Relaxed structures from a DFT study of Na on Al's site in Al2O3 (R-3c)

They can include metastable forms and reference structures, such as a clean host or a free molecule. Learned potentials proposed many of the starting structures, and made any amorphous part.

A periodic cell (Al75NaO114, charge -2), relaxed in HSE06:
190
Lattice="4.7596 10.9917 -4.3321 7.1393 -9.6178 -4.3321 -11.8989 -1.374 -4.3321" pbc="T T T"
Al -0.005 -0.002 -11.07
Al -0.013 -2.741 -10.581
Al -2.379 1.359 -10.581
Al 2.381 1.371 -10.591
O -3.111 -5.394 -9.754
O -0.912 -4.156 -9.795
O -3.1 -2.871 -9.771
O -0.723 -1.25 -9.771
O -3.315 -0.001 -9.771
O 1.468 0.002 -9.753
O 6.218 0.004 -9.751
O -0.704 1.287 -9.795
O 1.647 -2.856 -9.748
O 4.03 -1.256 -9.748
O 4.032 1.265 -9.749
O 1.655 2.85 -9.746
O -3.109 2.854 -9.748
O -0.927 4.119 -9.745
O -3.126 5.366 -9.738
Al -4.754 -5.497 -8.897
Al -0.001 -5.491 -8.906
Al 2.378 -1.369 -8.897
Al 7.14 -1.373 -8.904
Al -4.762 2.744 -8.897
Al -0.004 2.744 -8.906
Al 4.757 2.75 -8.905
Al -2.405 6.856 -8.901
Al -2.379 -1.374 -8.789
Al -4.759 -8.248 -8.423
Al -2.373 -4.118 -8.436
Al 2.371 -4.113 -8.411
Al -4.759 -0.008 -8.436
Al -0.006 0.003 -8.436
Al 4.763 0.002 -8.423
Al 9.52 0 -8.435
Al -2.383 4.11 -8.412
Al 2.374 4.118 -8.426
Al -4.763 8.249 -8.42
O -1.583 -2.698 -7.698
O -3.924 -1.401 -7.698
O -1.631 -0.023 -7.698
O -3.83 -9.622 -7.59
O -6.413 -8.357 -7.588
O -1.65 -8.356 -7.581
O -4.033 -6.771 -7.581
O 0.726 -6.753 -7.578
O -6.22 -5.511 -7.586
O -1.461 -5.509 -7.589
O 3.301 -5.477 -7.561
O -4.037 -4.257 -7.592
O 0.729 -4.234 -7.578
O 5.495 -4.229 -7.578
O -6.41 -2.636 -7.578
O 3.123 -2.632 -7.586
O 7.87 -2.638 -7.587
O 0.946 -1.368 -7.592
O 5.684 -1.376 -7.588
O 10.443 -1.375 -7.596
O -6.419 -0.102 -7.589
O 3.121 -0.108 -7.58
O 7.867 -0.113 -7.596
O -4.047 1.502 -7.592
O 0.742 1.489 -7.589
O 5.489 1.493 -7.59
O 10.248 1.487 -7.596
O -1.457 2.747 -7.578
O 3.303 2.748 -7.581
O 8.06 2.747 -7.587
O -6.226 2.756 -7.58
O -4.041 4.02 -7.586
O 0.726 4.005 -7.578
O 5.485 4.014 -7.578
O -6.41 5.61 -7.588
O -1.666 5.597 -7.561
O 3.106 5.6 -7.58
O -3.844 6.873 -7.578
O -6.409 8.134 -7.587
O -1.656 8.127 -7.574
O -4.025 9.731 -7.578
O 0.907 6.841 -7.528
Al -7.137 -6.877 -6.731
Al -2.384 -6.87 -6.737
Al 2.373 -6.855 -6.725
Al -4.701 -2.722 -6.74
Al -0.051 -2.711 -6.74
Al 4.766 -2.743 -6.731
Al 9.521 -2.743 -6.738
Al -2.386 1.31 -6.74
Al -7.136 1.378 -6.737
Al 2.382 1.369 -6.737
Al 7.144 1.37 -6.738
Al -4.767 5.498 -6.731
Al -0.009 5.482 -6.725
Al 4.755 5.5 -6.74
Al -2.373 9.62 -6.74
Al 2.386 -9.607 -6.266
Al -0.004 -5.479 -6.262
Al 4.766 -5.498 -6.255
Al -7.122 -1.379 -6.262
Al -9.521 2.748 -6.259
Al -0.012 2.736 -6.262
Al 4.762 2.749 -6.259
Al -2.38 6.876 -6.255
Al 2.368 6.869 -6.266
Al 7.135 6.866 -6.255
Al -4.77 -5.479 -6.247
Al 2.37 -1.392 -6.247
Al 7.153 -1.367 -6.249
Al -4.739 2.748 -6.247
Na -2.379 -1.374 -6.095
O 6.377 0.12 -5.463
O 4.034 -9.729 -5.418
O 1.645 -8.132 -5.402
O 6.414 -8.135 -5.419
O -0.919 -6.871 -5.417
O 3.84 -6.863 -5.403
O -3.113 -5.643 -5.409
O 1.651 -5.617 -5.407
O 6.418 -5.611 -5.416
O -5.574 -4.053 -5.416
O -0.732 -4.019 -5.415
O 4.055 -4.017 -5.406
O -3.45 -2.944 -5.363
O 1.538 -2.802 -5.416
O -8.069 -2.743 -5.407
O 6.223 -2.746 -5.416
O -10.244 -1.481 -5.402
O -5.493 -1.478 -5.415
O -0.485 -1.517 -5.363
O 4.036 -1.489 -5.413
O -7.869 0.11 -5.417
O 1.684 0.125 -5.409
O -3.203 0.338 -5.363
O -10.439 1.371 -5.417
O -5.709 1.396 -5.409
O -0.912 1.375 -5.415
O 3.844 1.382 -5.414
O -7.878 2.637 -5.414
O 1.651 2.638 -5.417
O 6.404 2.644 -5.421
O -3.102 2.733 -5.416
O -5.488 4.239 -5.413
O -0.72 4.238 -5.407
O 4.028 4.233 -5.417
O -3.308 5.52 -5.406
O 1.461 5.49 -5.402
O 6.212 5.492 -5.415
O -0.736 6.757 -5.403
O 4.027 6.757 -5.419
O 6.416 8.35 -5.403
O 1.65 8.357 -5.418
O 3.837 9.615 -5.418
Al 4.761 -8.245 -4.572
Al -2.39 -4.129 -4.583
Al 2.405 -4.137 -4.569
Al -9.515 0.001 -4.573
Al -4.76 0.013 -4.583
Al 0.012 -0.006 -4.583
Al 4.765 -0.002 -4.574
Al 2.38 4.118 -4.573
Al -2.379 4.151 -4.569
Al 4.759 8.244 -4.572
Al 2.377 -6.876 -4.088
Al -4.764 -2.788 -4.104
Al 0.037 -2.732 -4.104
Al 4.772 -2.745 -4.079
Al -7.139 1.381 -4.093
Al -2.412 1.398 -4.104
Al 2.386 1.371 -4.094
Al 0.007 5.497 -4.088
Al 4.757 5.497 -4.091
O -1.651 -2.864 -3.257
O -4.034 -1.26 -3.257
O -1.453 0.002 -3.257
O 3.103 5.38 -3.258
O 3.11 -5.392 -3.246
O 0.93 -4.125 -3.242
O 3.126 -2.868 -3.229
O 0.762 -1.262 -3.196
O -6.222 0.006 -3.248
O 3.309 0 -3.246
O -4.047 1.29 -3.196
O 0.737 1.264 -3.248
O -1.652 2.867 -3.242
O 3.108 2.86 -3.249
O 0.921 4.116 -3.246
Al -2.379 -1.374 -2.432
Al 2.397 -1.375 -2.393
Al -0.001 2.741 -2.408
Al 0.007 -0.01 -1.934

A periodic cell (Al75NaO114, net moment 2 μB), relaxed in HSE06:
190
Lattice="4.7596 10.9917 -4.3321 7.1393 -9.6178 -4.3321 -11.8989 -1.374 -4.3321" pbc="T T T"
Al -0.003 0.001 -10.967
Al -0.01 -2.757 -10.619
Al -2.371 1.385 -10.611
Al 2.38 1.369 -10.605
O 1.537 -0.028 -9.853
O -0.93 -4.136 -9.752
O -3.125 -2.88 -9.754
O 1.653 -2.871 -9.769
O -0.784 -1.336 -9.843
O 4.056 -1.27 -9.755
O -3.314 0.001 -9.77
O -0.761 1.323 -9.837
O 4.041 1.26 -9.75
O -3.122 2.867 -9.758
O 1.66 2.868 -9.756
O -3.111 -5.388 -9.744
O 6.221 -0.001 -9.744
O -0.924 4.116 -9.742
O -3.106 5.387 -9.748
Al -2.356 -1.404 -9.006
Al 2.393 -1.334 -9.001
Al -4.757 -5.506 -8.9
Al -0.019 -5.508 -8.905
Al 7.144 -1.374 -8.911
Al 0.003 2.674 -8.91
Al 4.757 2.748 -8.903
Al -4.759 2.766 -8.909
Al -2.386 6.872 -8.906
Al 2.354 -4.151 -8.458
Al -4.765 0.037 -8.454
Al -4.76 -8.258 -8.416
Al -2.378 -4.129 -8.426
Al 4.758 0.004 -8.422
Al 9.531 0.004 -8.42
Al -2.367 4.119 -8.432
Al 2.357 4.115 -8.417
Al -4.772 8.255 -8.419
Na -0.009 -0.054 -8.239
O -3.829 -9.62 -7.599
O -1.646 -8.354 -7.585
O -6.43 -8.334 -7.623
O -4.035 -6.756 -7.582
O 0.727 -6.773 -7.578
O -6.212 -5.493 -7.576
O -1.461 -5.502 -7.577
O 3.296 -5.495 -7.585
O 0.725 -4.277 -7.575
O -4.027 -4.224 -7.577
O 5.476 -4.226 -7.583
O 3.076 -2.655 -7.609
O -6.394 -2.63 -7.58
O -1.636 -2.632 -7.578
O 7.856 -2.638 -7.582
O 5.669 -1.379 -7.575
O 10.426 -1.408 -7.621
O -3.826 -1.342 -7.609
O -6.404 -0.108 -7.585
O 3.102 -0.122 -7.58
O 7.865 -0.119 -7.585
O -4.06 1.508 -7.575
O 5.491 1.483 -7.579
O 10.243 1.49 -7.602
O -1.478 2.742 -7.577
O 8.056 2.75 -7.591
O -6.228 2.755 -7.579
O 3.328 2.766 -7.577
O -4.032 4.018 -7.582
O 5.497 4.014 -7.578
O 0.72 4.086 -7.582
O -6.412 5.6 -7.591
O -1.658 5.616 -7.579
O 3.109 5.611 -7.58
O -3.837 6.878 -7.587
O 0.93 6.887 -7.575
O -6.421 8.123 -7.605
O -1.648 8.133 -7.584
O -3.998 9.734 -7.622
O 1.145 -1.664 -7.531
O -2 -0.152 -7.539
O 0.805 1.677 -7.528
Al 2.383 1.403 -6.757
Al 7.146 1.377 -6.755
Al -4.762 5.506 -6.758
Al -7.135 -6.875 -6.738
Al -2.385 -6.88 -6.733
Al 2.38 -6.872 -6.735
Al -0.017 -2.852 -6.691
Al -4.772 -2.778 -6.706
Al 4.789 -2.754 -6.707
Al 9.514 -2.757 -6.749
Al -7.143 1.375 -6.736
Al -2.44 1.454 -6.688
Al -0.002 5.515 -6.739
Al 4.759 5.492 -6.736
Al -2.378 9.619 -6.744
Al 0.002 -5.537 -6.255
Al 4.757 -5.502 -6.256
Al -7.139 -1.369 -6.254
Al 7.135 -1.374 -6.266
Al -9.523 2.744 -6.253
Al -4.794 2.761 -6.262
Al 0.034 2.773 -6.275
Al 4.761 2.755 -6.26
Al -2.376 6.863 -6.266
Al 7.143 6.87 -6.25
Al 2.38 -9.618 -6.248
Al -4.759 -5.517 -6.243
Al -2.389 -1.404 -6.186
Al 2.417 -1.356 -6.177
Al 2.383 6.869 -6.249
O -0.695 -1.469 -5.475
O 4.031 -9.73 -5.423
O 1.648 -8.134 -5.412
O 6.409 -8.13 -5.432
O -0.923 -6.874 -5.411
O 3.833 -6.872 -5.425
O -3.104 -5.601 -5.42
O 1.652 -5.613 -5.412
O 6.408 -5.604 -5.424
O -5.485 -4.015 -5.409
O -0.723 -4.027 -5.404
O 4.034 -4.005 -5.419
O -3.304 -2.759 -5.41
O 1.472 -2.765 -5.365
O -8.055 -2.748 -5.428
O 6.22 -2.749 -5.409
O -10.242 -1.486 -5.431
O -5.479 -1.49 -5.421
O 4.051 -1.489 -5.405
O -7.866 0.113 -5.423
O -3.128 0.107 -5.369
O 1.637 0.113 -5.431
O 6.413 0.112 -5.414
O -10.444 1.373 -5.42
O -5.689 1.375 -5.413
O -0.941 1.359 -5.449
O 3.839 1.374 -5.418
O -7.873 2.632 -5.412
O -3.137 2.645 -5.402
O 6.409 2.645 -5.416
O 1.667 2.656 -5.369
O -5.505 4.232 -5.417
O -0.733 4.237 -5.409
O 4.034 4.239 -5.412
O -3.307 5.495 -5.416
O 1.458 5.508 -5.402
O 6.217 5.5 -5.413
O -0.73 6.76 -5.417
O 4.035 6.759 -5.425
O 1.651 8.357 -5.424
O 6.414 8.357 -5.424
O 3.836 9.616 -5.432
Al 4.765 -8.248 -4.576
Al -2.378 -4.139 -4.555
Al 2.391 -4.139 -4.556
Al -9.525 -0.002 -4.572
Al -4.774 0.003 -4.556
Al 0 0.016 -4.569
Al 4.77 0.016 -4.565
Al -2.382 4.125 -4.571
Al 2.383 4.134 -4.562
Al 4.761 8.251 -4.579
Al 2.382 -6.873 -4.092
Al 0.028 -2.756 -4.061
Al 4.77 -2.751 -4.071
Al -4.763 -2.746 -4.072
Al -7.145 1.368 -4.092
Al -2.391 1.365 -4.071
Al 2.382 1.395 -4.094
Al -0.001 5.493 -4.095
Al 4.755 5.499 -4.095
O 3.112 -5.381 -3.253
O -1.641 -2.849 -3.268
O 0.733 -1.257 -3.256
O -6.213 -0.003 -3.252
O -1.453 -0.007 -3.26
O 3.306 0.001 -3.263
O 0.725 1.264 -3.26
O -1.654 2.859 -3.258
O 0.929 -4.13 -3.236
O 3.12 -2.858 -3.245
O -4.033 -1.265 -3.244
O -4.036 1.263 -3.237
O 3.113 2.863 -3.238
O 0.918 4.13 -3.24
O 3.106 5.38 -3.249
Al -2.38 -1.375 -2.401
Al 2.387 -1.371 -2.402
Al 0 2.751 -2.404
Al 0.003 0.001 -1.921

A periodic cell (Al75NaO114, charge +1, net moment 3 μB), relaxed in HSE06:
190
Lattice="4.7596 10.9917 -4.3321 7.1393 -9.6178 -4.3321 -11.8989 -1.374 -4.3321" pbc="T T T"
Al -0.005 0.004 -11.064
Al 0 -2.748 -10.577
Al -2.387 1.371 -10.582
Al 2.375 1.374 -10.58
O -3.109 -5.391 -9.758
O -0.923 -4.126 -9.764
O -3.106 -2.864 -9.754
O 1.656 -2.858 -9.764
O -0.732 -1.259 -9.764
O 4.031 -1.26 -9.757
O -3.304 -0.001 -9.757
O 1.453 0 -9.754
O -0.734 1.266 -9.758
O -3.109 2.871 -9.752
O 6.211 0.001 -9.744
O 4.026 1.26 -9.744
O 1.647 2.858 -9.744
O -0.921 4.125 -9.742
O -3.093 5.389 -9.738
Al -4.752 -5.493 -8.908
Al 0.002 -5.489 -8.908
Al -2.375 -1.378 -8.908
Al 2.374 -1.376 -8.908
Al 7.122 -1.375 -8.888
Al -4.75 2.733 -8.888
Al -0.001 2.74 -8.908
Al 4.741 2.737 -8.906
Al -2.363 6.884 -8.89
Al -4.763 -8.239 -8.403
Al -2.366 -4.117 -8.418
Al 2.369 -4.112 -8.418
Al -4.753 0 -8.424
Al -0.002 -0.015 -8.418
Al 4.757 -0.006 -8.424
Al 9.495 -0.015 -8.394
Al -2.373 4.122 -8.403
Al 2.382 4.119 -8.426
Al -4.76 8.272 -8.394
O -3.845 -9.611 -7.575
O -1.658 -8.357 -7.585
O -6.426 -8.348 -7.579
O -4.039 -6.759 -7.581
O 0.727 -6.763 -7.59
O -6.23 -5.5 -7.575
O -1.47 -5.524 -7.616
O 3.31 -5.492 -7.586
O -4.031 -4.242 -7.586
O 0.723 -4.239 -7.598
O 5.493 -4.241 -7.581
O -6.403 -2.638 -7.576
O -1.652 -2.629 -7.598
O 3.139 -2.633 -7.616
O 7.867 -2.646 -7.575
O -3.84 -1.37 -7.59
O 0.93 -1.376 -7.598
O 5.687 -1.379 -7.585
O 10.445 -1.382 -7.594
O -6.397 -0.106 -7.577
O -1.669 -0.087 -7.616
O 3.114 -0.111 -7.59
O 7.859 -0.114 -7.567
O -4.028 1.492 -7.585
O 0.722 1.49 -7.586
O 5.486 1.471 -7.577
O 10.247 1.482 -7.6
O -6.211 2.741 -7.567
O 3.296 2.742 -7.576
O -1.453 2.756 -7.581
O 8.054 2.751 -7.584
O -4.021 4.014 -7.575
O 0.732 4.023 -7.575
O 5.483 3.969 -7.575
O -6.405 5.614 -7.594
O -1.636 5.618 -7.579
O 3.12 5.611 -7.574
O -3.84 6.873 -7.6
O 0.935 6.908 -7.608
O -6.419 8.133 -7.594
O -1.645 8.137 -7.584
O -4.028 9.738 -7.567
Al 2.374 -6.858 -6.756
Al -4.746 -2.748 -6.756
Al 2.373 1.362 -6.756
Al -7.11 -6.871 -6.704
Al -2.382 -6.874 -6.746
Al 9.518 -2.754 -6.732
Al 4.765 -2.747 -6.746
Al -7.136 1.374 -6.734
Al -2.382 1.378 -6.746
Al 7.138 1.371 -6.734
Al 4.74 5.392 -6.694
Al -4.754 5.498 -6.731
Al -0.015 5.471 -6.704
Al -2.382 9.621 -6.734
Al 0 -2.748 -6.637
Al 2.342 -9.603 -6.258
Al -4.761 -5.492 -6.262
Al -0.01 -5.5 -6.282
Al 4.758 -5.499 -6.262
Al -2.378 -1.363 -6.282
Al 2.389 -1.381 -6.282
Al -7.107 -1.348 -6.258
Al -9.513 2.743 -6.25
Al 0.004 2.748 -6.262
Al 4.766 2.708 -6.258
Al -2.378 6.877 -6.25
Al 7.142 -1.378 -6.248
Al -4.757 2.752 -6.248
Al 2.372 6.835 -6.182
Al 7.174 6.881 -6.182
O -0.771 -4.072 -5.497
O 1.532 -2.754 -5.497
O -0.761 -1.418 -5.497
O 4.064 6.772 -5.471
O 6.382 8.377 -5.471
O 3.833 9.582 -5.471
O 4.011 -9.724 -5.404
O 1.635 -8.131 -5.415
O 6.399 -8.121 -5.406
O -0.93 -6.881 -5.419
O 3.832 -6.868 -5.413
O -3.122 -5.624 -5.419
O 1.654 -5.616 -5.437
O 6.407 -5.608 -5.41
O -5.484 -4.006 -5.413
O 4.052 -4.014 -5.419
O 6.221 -2.751 -5.412
O -8.046 -2.733 -5.404
O -3.31 -2.746 -5.437
O -10.242 -1.469 -5.367
O -5.479 -1.473 -5.415
O 4.045 -1.487 -5.419
O -7.864 0.116 -5.411
O -3.114 0.124 -5.419
O 1.657 0.118 -5.437
O 6.415 0.109 -5.412
O -10.451 1.368 -5.42
O -5.681 1.379 -5.412
O -0.929 1.394 -5.419
O 3.844 1.36 -5.415
O -7.866 2.635 -5.425
O -3.108 2.641 -5.412
O 1.653 2.63 -5.413
O 6.413 2.63 -5.411
O -5.486 4.238 -5.422
O -0.726 4.231 -5.41
O 4.036 4.213 -5.404
O -3.296 5.498 -5.426
O 1.454 5.48 -5.406
O 6.229 5.482 -5.367
O -0.719 6.753 -5.42
O 1.633 8.352 -5.368
Al -2.349 -4.149 -4.672
Al 2.388 -4.082 -4.672
Al -0.038 -0.013 -4.672
Al 4.739 -8.237 -4.558
Al -9.511 0.015 -4.556
Al -4.759 0.022 -4.574
Al 4.778 -0.011 -4.574
Al -2.386 4.127 -4.576
Al 2.384 4.1 -4.558
Al 4.76 8.244 -4.555
Al 2.349 -6.894 -4.124
Al -4.765 -2.709 -4.124
Al 4.761 -2.745 -4.094
Al -7.143 1.38 -4.092
Al -2.383 1.374 -4.094
Al 2.417 1.359 -4.124
Al -0.003 5.49 -4.071
Al 4.784 5.482 -4.062
Na 0 -2.748 -3.881
O 3.07 -5.392 -3.276
O 0.755 1.232 -3.276
O 3.11 2.852 -3.252
O 3.113 5.385 -3.268
O 1.136 -4.401 -3.204
O -1.999 -2.905 -3.204
O 3.1 -2.852 -3.242
O -4.064 -1.237 -3.243
O 0.864 -0.939 -3.204
O -6.228 0.009 -3.245
O -1.46 -0.012 -3.242
O 3.341 0.016 -3.243
O -4.033 1.27 -3.244
O -1.641 2.85 -3.242
O 0.924 4.104 -3.247
Al -2.46 -1.305 -2.361
Al 2.48 -1.339 -2.361
Al -0.014 2.774 -2.372
Al -0.026 0.024 -1.85

A periodic cell (Al75NaO114, charge +2, net moment 2 μB), relaxed in HSE06:
190
Lattice="4.7596 10.9917 -4.3321 7.1393 -9.6178 -4.3321 -11.8989 -1.374 -4.3321" pbc="T T T"
Al -0.021 -0.018 -11.096
Al -0.018 -2.753 -10.589
Al -2.398 1.377 -10.599
Al 2.377 1.363 -10.597
O -3.101 -5.398 -9.78
O -0.917 -4.151 -9.779
O -3.109 -2.878 -9.791
O -0.728 -1.254 -9.763
O -3.291 0.003 -9.758
O 1.472 -0.015 -9.767
O 6.224 -0.005 -9.778
O -0.903 4.138 -9.752
O 1.635 -2.866 -9.74
O 4.032 -1.255 -9.738
O -0.747 1.259 -9.722
O 4.033 1.26 -9.749
O 1.65 2.828 -9.746
O -3.1 2.882 -9.749
O -3.09 5.418 -9.742
Al -4.744 -5.489 -8.964
Al 0 -5.514 -8.917
Al -2.401 -1.422 -8.892
Al 2.39 -1.394 -8.913
Al 7.136 -1.37 -8.904
Al 4.772 2.743 -8.9
Al -4.758 2.759 -8.902
Al 0 2.755 -8.886
Al -2.582 6.855 -8.762
Al -2.35 -4.139 -8.474
Al 0.105 0.005 -8.486
Al -4.756 -8.26 -8.435
Al 2.378 -4.132 -8.417
Al -4.757 0.027 -8.448
Al 4.759 0.007 -8.416
Al 9.514 0.001 -8.42
Al -2.379 4.111 -8.42
Al 2.382 4.055 -8.425
Al -4.813 8.275 -8.41
O -4.015 -4.245 -7.662
O -1.614 -2.658 -7.676
O -3.868 -1.36 -7.701
O -1.614 0.049 -7.744
O -3.846 -9.628 -7.576
O -6.4 -8.354 -7.574
O -1.639 -8.377 -7.585
O -3.993 -6.785 -7.609
O 0.728 -6.761 -7.578
O -1.452 -5.509 -7.591
O 3.301 -5.487 -7.565
O 0.732 -4.252 -7.583
O 5.486 -4.233 -7.577
O -6.437 -2.663 -7.588
O 3.099 -2.636 -7.577
O 7.86 -2.637 -7.598
O 0.923 -1.369 -7.599
O 5.677 -1.374 -7.595
O 10.435 -1.378 -7.599
O -6.402 -0.123 -7.58
O 3.106 -0.108 -7.583
O 7.862 -0.11 -7.598
O -4.03 1.514 -7.591
O 0.75 1.487 -7.59
O 5.494 1.488 -7.59
O 10.243 1.491 -7.594
O 3.316 2.735 -7.577
O 8.065 2.75 -7.581
O -6.214 2.753 -7.583
O -1.457 2.756 -7.571
O -4.034 4.037 -7.591
O 0.727 4.006 -7.58
O 5.492 4.011 -7.575
O -6.424 5.607 -7.589
O -1.663 5.642 -7.614
O 3.098 5.572 -7.563
O -6.435 8.129 -7.59
O -1.702 8.115 -7.583
O -4.034 9.726 -7.579
O -6.191 -5.476 -7.548
O -3.902 6.893 -7.531
O 0.903 6.862 -7.52
Al -4.766 -2.676 -6.99
Al -0.03 -2.778 -6.841
Al 9.514 -2.756 -6.766
Al -7.127 -6.87 -6.738
Al -2.332 -6.904 -6.749
Al 2.373 -6.856 -6.729
Al 4.757 -2.742 -6.747
Al -7.13 1.374 -6.742
Al -2.43 1.421 -6.665
Al 2.39 1.383 -6.728
Al 7.14 1.369 -6.747
Al -4.794 5.486 -6.72
Al -0.015 5.477 -6.718
Al 4.76 5.477 -6.722
Al -2.398 9.646 -6.722
Al -4.667 -5.613 -6.358
Al 2.381 -9.588 -6.256
Al -0.006 -5.501 -6.264
Al 4.754 -5.499 -6.255
Al 7.137 -1.37 -6.277
Al 2.39 -1.341 -6.278
Al -9.513 2.736 -6.266
Al 0.005 2.744 -6.254
Al 4.772 2.748 -6.254
Al -4.764 2.761 -6.258
Al -7.124 -1.368 -6.245
Al -2.391 6.87 -6.183
Al 2.348 6.854 -6.211
Al 7.137 6.87 -6.247
Na -2.466 -1.556 -5.938
O 4.037 -9.728 -5.426
O 1.651 -8.122 -5.404
O 6.41 -8.139 -5.422
O -0.91 -6.886 -5.414
O 3.834 -6.858 -5.399
O -3.078 -5.689 -5.422
O 1.639 -5.591 -5.406
O 6.406 -5.608 -5.412
O -5.024 -3.969 -5.45
O -0.781 -3.998 -5.427
O 4.018 -4.009 -5.405
O -3.74 -3.235 -5.41
O -8.032 -2.77 -5.405
O 1.423 -2.713 -5.448
O 6.205 -2.747 -5.429
O -10.233 -1.488 -5.401
O -5.456 -1.516 -5.418
O -0.408 -1.505 -5.388
O 4.023 -1.488 -5.42
O -7.858 0.103 -5.412
O 1.682 0.129 -5.403
O 6.391 0.112 -5.447
O -3.161 0.294 -5.377
O -10.442 1.364 -5.418
O -5.698 1.392 -5.419
O -0.906 1.363 -5.428
O 3.848 1.382 -5.411
O -7.872 2.626 -5.418
O 1.656 2.637 -5.414
O 6.42 2.643 -5.419
O -3.112 2.714 -5.418
O -5.491 4.236 -5.415
O -0.734 4.24 -5.421
O 4.036 4.233 -5.415
O -3.31 5.507 -5.402
O 1.448 5.483 -5.401
O 6.215 5.504 -5.415
O -0.737 6.758 -5.413
O 4.021 6.767 -5.444
O 1.65 8.361 -5.427
O 6.42 8.355 -5.404
O 3.836 9.606 -5.431
Al 4.757 -8.241 -4.578
Al -9.507 0.008 -4.577
Al -4.759 0.038 -4.604
Al 4.757 0.004 -4.587
Al -2.378 4.138 -4.561
Al 2.383 4.117 -4.571
Al 4.752 8.231 -4.572
Al -2.359 -4.285 -4.498
Al 2.386 -4.148 -4.544
Al 0.065 0.079 -4.519
Al 2.381 -6.875 -4.082
Al 4.745 -2.766 -4.111
Al -7.13 1.372 -4.097
Al -2.408 1.384 -4.075
Al 2.416 1.383 -4.082
Al 0.003 5.488 -4.08
Al 4.757 5.488 -4.085
Al 0.001 -2.773 -4.03
Al -4.822 -2.682 -3.907
O -1.713 -2.841 -3.354
O 0.915 -4.131 -3.25
O 3.096 -2.867 -3.256
O -3.989 -1.249 -3.277
O -6.205 -0.013 -3.26
O -1.436 -0.018 -3.282
O 3.106 5.378 -3.269
O 3.112 -5.379 -3.235
O 0.744 -1.271 -3.207
O 3.316 -0.005 -3.236
O -4.044 1.279 -3.21
O 0.754 1.265 -3.235
O -1.65 2.857 -3.247
O 3.119 2.861 -3.247
O 0.921 4.111 -3.249
Al -2.364 -1.361 -2.393
Al 2.395 -1.376 -2.4
Al 0 2.749 -2.407
Al 0.015 -0.009 -1.906
